DFT results

* CaYAsS (R3m): TASK calculated band gap 1.32 eV
* CdCsKSn (Amm2), neutral K$_\text{Cs}$ center, 32 atoms per supercell, pure elements as reference: HSE (remark: doubtful: it includes the strain energy of another functional's geometry) E$_{form}$ -0.06 eV
* ordered Hf$_{0.5}$Ti$_{0.5}$Ge$_{2}$ (110) (C2/m), 11.8 Å thick layer: GGA-PBEsol near-Fermi-level density of states (DOS, window half-width ≈ 0.2 eV) 0.662 states/eV per atom
* AlB$_{3}$N$_{2}$P$_{2}$ (Cm), atomically thin sheet, 2-layer-thick film: GW (G₀W₀@PBEsol) calculated direct band gap 3.334 eV